WTeS (space group C2/m), 2D sheet, 1-layer slab / PBE+D3(BJ) / conduction band minimum below the vacuum level 3.44 eV
stishovite (SiO2) (space group P42/mnm), (100) surface, 6.3 Å film / HSEsol / conduction band minimum below the vacuum level 3.59 eV; vs lab value: SiO2 (amorphous): electron affinity = 0.9 eV (300 K, approximate)
ordered Si₀.₅Ge₀.₅ (space group Pmma), (100) surface plane, H-terminated 4.0 Å slab / PBE / conduction band minimum below the vacuum level 2.92 eV
SbAsI₆ (space group R3), 2D sheet, 1-layer slab / LDA / conduction band minimum below the vacuum level 3.99 eV
AlBN₂ (space group R3m), (11-20) surface plane, 7.1 Å thick film / PBEsol / conduction band minimum below the vacuum level 2.89 eV
AlP, (110)-oriented slab, roughly 8 Å in thickness, outermost P sites occupied by Sb / PBE / conduction band minimum below the vacuum level 4.18 eV
ordered Si₀.₅Sn₀.₅ (space group R-3m), (0001) surface plane, H-terminated 20.6 Å slab / PBE+D3 / conduction band minimum below the vacuum level 3.74 eV
alpha-SnO, 2D sheet, 1-layer slab / rev-vdW-DF2 / conduction band minimum below the vacuum level 2.57 eV; vs lab value: SnO (P4/nmm): electron affinity = 3.8 eV (printed film about 4 nm thick, UPS)
IrWO₄ (space group P-42₁m), (100) surface plane, 9.2 Å thick film / PBE / conduction band minimum below the vacuum level 5.05 eV
MgZnSSe (space group P3m1), (11-20) surface, 10.1 Å film / revPBE+D3(BJ) / conduction band minimum below the vacuum level 3.40 eV
β-Na₃PS₄, (001) surface plane, 17.3 Å thick film / PBE0@PBE / conduction band minimum below the vacuum level 2.57 eV
rhombohedral CrCl₃, 2D sheet, 1-layer slab / r2SCAN+rVV10 / conduction band minimum below the vacuum level 4.81 eV